Computed values

With ωB97M-V//ωB97X-D3(BJ), we obtain for the gas-phase dissociative ionization e⁻ + BCl3(SMe2) → BCl3 + Me2S⁺ + 2 e⁻ (remark: not checked against measurements) a reaction threshold energy from thermochemistry at 0 K of 9.22 eV.
Calculations on the gas-phase dissociative electron attachment e⁻ + acnac → CH3CCHC(O)CH3⁻ + NMe (parent molecule: the neutral radical of the 4-methylamino-3-penten-2-onato ligand) with B2GP-PLYP-D3(BJ)//ωB97X-D3(BJ) (remark: not checked against measurements) yield a reaction threshold energy from thermochemistry at 0 K of 2.51 eV.
Calculations on dissociative ionization of gaseous IrH(PF3) by electron impact to give IrH + PF3⁺ + 2 e⁻ with r²SCAN-D4//ωB97X-D3(BJ) (remark: not checked against measurements; includes a large, rough spin-orbit shift) yield a reaction threshold energy from thermochemistry at 0 K of 13.53 eV.
Calculations on the gas-phase DEA channel ZnH(NiPr2) + e⁻ → ZnH + NiPr2⁻ with ωB97M-V//ωB97X-D3(BJ) (remark: not checked against measurements) yield a reaction threshold energy from thermochemistry at 0 K of 2.35 eV.
With ωB97M-V//ωB97X-D3(BJ), we obtain for the gas-phase dissociative electron attachment e⁻ + MoCp2F2 → MoCp2F⁻ + F (remark: not checked against measurements) a reaction threshold energy from thermochemistry at 0 K of 3.14 eV.
With CCSD(T)//ωB97X-D3(BJ), we obtain for the gas-phase dissociative electron attachment e⁻ + CpH → C5H5 (SMILES [C]1=CCC=C1) + H⁻ (parent molecule: cyclopentadiene) (remark: not checked against measurements) a reaction threshold energy from thermochemistry at 0 K of 4.21 eV.
Calculations on the gas-phase dissociative electron attachment e⁻ + C2F5CH=CH2 → C2F5 + C2H3⁻ (parent molecule: 3,3,4,4,4-pentafluoro-1-butene) with r²SCAN-D4//ωB97X-D3(BJ) (remark: not checked against measurements) yield a reaction threshold energy from thermochemistry at 0 K of 3.70 eV.
Calculations on the gas-phase DI channel e⁻ + OsS2 → 2e⁻ + OsS⁺ + S with CCSD(T)//ωB97X-D3(BJ) (remark: not checked against measurements; a large triples correction; a ground state's spin is unsure) yield a reaction threshold energy from thermochemistry at 0 K of 13.22 eV.
With PBE0-D3(BJ)//ωB97X-D3(BJ), we obtain for the gas-phase dissociative ionization e⁻ + SnMeI2 → SnMeI⁺ + I + 2 e⁻ (remark: not checked against measurements) a reaction threshold energy from thermochemistry at 0 K of 9.70 eV.
With B2GP-PLYP-D3(BJ)//ωB97X-D3(BJ), we obtain for F atom loss on electron ionization of gaseous C6F14 leaving a rearranged CF3CF2CFCF2CF2CF3⁺ cation and 2 free electrons (parent molecule: perfluorohexane) (remark: this method's mean absolute error is over its lab check's limit) a reaction threshold energy from thermochemistry at 0 K of 14.07 eV.
Calculations on the gas-phase dissociative electron attachment e⁻ + CuCp(NMe3) → Cu(NMe3)⁻ (as loosely held pieces) + Cp with PBE0-D3(BJ)//ωB97X-D3(BJ) (remark: not checked against measurements) yield a reaction threshold energy from thermochemistry at 0 K of 2.43 eV.
Calculations on the gas-phase dissociative ionization e⁻ + Si(NH2)(OMe) → Si(OMe) + NH2⁺ + 2 e⁻ with ωB97M-V//ωB97X-D3(BJ) (remark: not checked against measurements) yield a reaction threshold energy from thermochemistry at 0 K of 15.63 eV.
With PBE0-D3(BJ)//ωB97X-D3(BJ), we obtain for the gas-phase DI channel e⁻ + FeBr(CO)3 → 2e⁻ + Fe(CO)3⁺ + Br (remark: not checked against measurements; a ground state's spin is unsure) a reaction threshold energy from thermochemistry at 0 K of 10.05 eV.
With ωB97M-V//ωB97X-D3(BJ), we obtain for the reaction GeH2(GeH3)(g) + e⁻ → GeH(GeH3)(g) + H⁻(g) (remark: not checked against measurements) a reaction threshold energy from thermochemistry at 0 K of 1.66 eV.
Calculations on the gas-phase dissociative electron attachment e⁻ + InHMe → InH + CH3⁻ with B2GP-PLYP-D3(BJ)//ωB97X-D3(BJ) (remark: not checked against measurements) yield a reaction threshold energy from thermochemistry at 0 K of 1.10 eV.
Calculations on the gas-phase dissociative ionization e⁻ + MoSF4 → MoSF3 + F⁺ + 2 e⁻ with r²SCAN-D4//ωB97X-D3(BJ) (remark: not checked against measurements) yield a reaction threshold energy from thermochemistry at 0 K of 22.26 eV.
Calculations on neutral loss of NH2 on electron ionization of gaseous WF(NH2) (products: WF⁺ + NH2 + 2 e⁻) with r²SCAN-D4//ωB97X-D3(BJ) (remark: not checked against measurements; a ground state's spin is unsure) yield a reaction threshold energy from thermochemistry at 0 K of 12.10 eV.
Calculations on the reaction SnHCl2(g) + e⁻ → SnCl2(g) + H⁻(g) with r²SCAN-D4//ωB97X-D3(BJ) (remark: not checked against measurements) yield a reaction threshold energy from thermochemistry at 0 K of 0.45 eV.
Calculations on the electron-induced breakup of a free Cu(C2H4) molecule into atomic copper, the C2H4⁺ cation and 2 outgoing electrons with ωB97M-V//ωB97X-D3(BJ) (remark: not checked against measurements) yield a reaction threshold energy from thermochemistry at 0 K of 10.46 eV.
With ωB97M-V//ωB97X-D3(BJ), we obtain for the gas-phase ion-pair formation e⁻ + Sn(tBu)(NMe2)2 → Sn(tBu)(NMe2)⁺ + NMe2⁻ + e⁻ (remark: not checked against measurements) a reaction threshold energy from thermochemistry at 0 K of 7.73 eV.
Calculations on the gas-phase dissociative electron attachment e⁻ + IrHF3 → IrF3 + H⁻ with B2GP-PLYP-D3(BJ)//ωB97X-D3(BJ) (remark: not checked against measurements) yield a reaction threshold energy from thermochemistry at 0 K of 1.94 eV.
With ωB97M-V//ωB97X-D3(BJ), we obtain for the gas-phase dissociative electron attachment e⁻ + Zn(dmae)2 → Zn(dmae) + dmae⁻ (dmae: 2-dimethylaminoethoxo) (remark: not checked against measurements) a reaction threshold energy from thermochemistry at 0 K of 2.53 eV.
Calculations on the gas-phase dissociative ionization e⁻ + SiBr(OMe) → SiBr + OCH3⁺ (rearranged) + 2 e⁻ with PBE0-D3(BJ)//ωB97X-D3(BJ) (remark: not checked against measurements) yield a reaction threshold energy from thermochemistry at 0 K of 11.88 eV.
Calculations on dissociative ionization of gaseous MoF2Cl4 into MoFCl4 + F⁺ + 2 e⁻ by electron impact with ωB97M-V//ωB97X-D3(BJ) (remark: not checked against measurements) yield a reaction threshold energy from thermochemistry at 0 K of 20.07 eV.